crystal  space group  case  theory  remark  result
tetragonal BrOPSb₂  P4/nmm  in the Sb₂POCl lattice  DFT-LDA  -  near-Fermi-level density of states (DOS, window half-width ≈ 0.2 eV) 0.167 states/eV per atom
hexagonal ordered In₀.₅Ga₀.₅N  P6₃mc  at 2 GPa  GGA-PBEsol  -  unit-cell edge length a 3.281 Å; cell parameter along the c axis 10.66 Å; density 7.107 g/cm3; mean nearest-neighbour distance 1.972 Å
orthorhombic C₃NTa₂W₂  Fmm2  -  r²SCAN  -  near-Fermi-level density of states (DOS, window half-width ≈ 0.2 eV) 0.363 states/eV per atom
PbSSeSn  -  2D slab, in-plane εxx = εyy = +2.25%  DFT-LDA  -  mean nearest-neighbour distance 2.630 Å; vertical distance between the top and bottom atoms 2.718 Å; distance from tin to the closest atom in its first coordination shell 2.543 Å; longest Sn bond length in the first coordination shell 2.543 Å
rhombohedral Ga₂InO₆Sc  R3  shear strain of +4.5% between the [1-100] and [11-20] directions  r2SCAN+rVV10  -  calculated minimum direct energy gap 3.563 eV
tetragonal BaO₆PbSn₂  P4/mmm  -  GGA-PBE  doubtful: it includes the strain energy of another functional's geometry  heat of formation -1.74 eV/atom
monoclinic AlO₆Rb₆Sc  Cm  -  SevenNet-l3i5 (machine-learned potential)  -  mean atomic volume 21.6 Å³/atom
cubic GeTi  Pm-3m  -  GGA-PBE  -  mean atomic volume 16.4 Å³/atom